SrPd2Ga3 (space group P6/mmm)
functional: DFT-PBEsol
phonon-limited resistivity at 300 K: 26.4 μΩ cm

Zr₂Hf₂CoIrSi₄ (space group C222, no. 21)
functional: DFT-PBEsol
longitudinal speed of sound in a polycrystal: 4.964 km/s
transverse speed of sound in a polycrystal: 2.271 km/s
elastic Debye temperature: 299.0 K

VPt₂Al (space group Fm-3m, no. 225)
functional: OFR2
density of states within about 0.2 eV of the Fermi level: 0.887 states/eV per atom
mean Fermi velocity: 3.363 10⁵ m/s
spin polarisation near the Fermi level: 42.26 %
largest spin moment on one atom: 1.736 μB

Sb₂CrO₂Se₃ (space group I4/mmm, no. 139)
functional: DFT-PBEsol
magnetic moment: 0.35 μB per atom

alpha-cobalt metal (space group P6₃/mmc, no. 194), -1% uniaxial strain along [1-100]
functional: DFT-r2SCAN
magnetic moment: 1.73 μB per atom
measured: unstrained Co (P63/mmc): saturation moment per atom = 1.716 μB (extrapolated to 0 K)

Mg₃HfTi₂Ir₃Al₃ (space group Imm2, no. 44)
functional: PET-OMAD-S+D3(BJ) (machine-learned potential)
bulk modulus: 157 GPa

RuRhGa2 (space group Fm-3m)
functional: TM
density of states within about 0.2 eV of the Fermi level: 0.276 states/eV per atom

Rb₂CaCdF₆ (space group Fm-3m, no. 225)
functional: DFT-PBEsol
remark: doubtful
hole mass (harmonic mean over directions): 1.536 m_e

Be₃Cd₅S₈ (space group R3m, no. 160)
functional: DFT-PBEsol
formation energy: -0.69 eV per atom

WNb2Mo3 (space group Cmmm)
functional: DFT-r2SCAN
theoretical band gap: 0.00 eV

Mn4Ni4BiSb3 (space group P-43m)
functional: PET-OMat-S (machine-learned potential)
formation energy: -0.14 eV per atom

HfTi₂Fe₃Al₆ (space group Imm2, no. 44)
functional: DFT-r2SCAN
remark: without LO-TO splitting
highest zone-center phonon: 428 cm⁻¹